Simulation summary

TiPdSi2 [P21/m]
functional: PBEsol
volume: 14.7 Å³ per atom